DFT results

crystal & space group & theory & result \\
\hline
FrKH2 & R-3m & r²SCAN+rVV10 & hole effective mass in the ab plane 1.2 m0; hole effective mass along [001] 0.42 m0 \\
C8H18Br4Si2 & P-1 & r²SCAN+rVV10 & hole eff. mass (18° from [111]) 1.4 m0; hole eff. mass (19° from [1$\bar{1}$0]) 3.6 m0; hole eff. mass (14° from [110]) 20 m0 \\
LiSbSiO$_{5}$ & C2/c, monoclinic & r2SCAN & hole effective mass at 4° from the a* axis 1.5 m0; m$_{h}$* (4° from c) 3.3 m0; m$_{h}$* (∥ b) 4.3 m0 \\
Mg$_{2}$PSe & Cm, monoclinic & r2SCAN & m$_{h}$* (∥ b) 0.36 m0; hole mass along the a-axis 8.9 m0 \\